Within r²SCAN, Hf5ZrRu4 [P4/mmm, #123] is found to have an electrons per atom (filled shells, Hf 5d) of 2.9, a band centre from the Fermi level (filled shells, Hf 5d) of -2.65 eV, an electrons per atom (filled shells, Zr 4d) of 3.2, a band centre from the Fermi level (filled shells, Zr 4d) of -1.21 eV, an electrons per atom (filled shells, Ru 4d) of 7.4 and a band centre from the Fermi level (filled shells, Ru 4d) of -2.80 eV.

Y2Co4AlGe3 [P-4m2, #115] was studied in r²SCAN, where its electrons per atom (filled shells, Ge 4s) equals 1.4, its band centre from the Fermi level (filled shells, Ge 4s) equals -9.27 eV, its electrons per atom (filled shells, Ge 4p) equals 3.1 and its band centre from the Fermi level (filled shells, Ge 4p) equals -3.46 eV.

Within r²SCAN, Tb2Ru3Si5 [Ibam, #72] is found to have an electrons per atom (filled shells, Tb 5d) of 2.3, a band centre from the Fermi level (filled shells, Tb 5d) of -2.96 eV, an electrons per atom (filled shells, Ru 4d) of 7.5, a band centre from the Fermi level (filled shells, Ru 4d) of -2.80 eV, an electrons per atom (filled shells, Si 3p) of 2.7 and a band centre from the Fermi level (filled shells, Si 3p) of -3.90 eV.

Ag2GaBO4 [I-4] was studied in r²SCAN, where its electrons per atom (filled shells, Ag 4d) equals 9.9, its band centre from the valence band top (filled shells, Ag 4d) equals -2.05 eV, its electrons per atom (filled shells, Ga 4s) equals 0.5, its band centre from the valence band top (filled shells, Ga 4s) equals -7.40 eV, its electrons per atom (filled shells, Ga 4p) equals 0.9 and its band centre from the valence band top (filled shells, Ga 4p) equals -5.03 eV.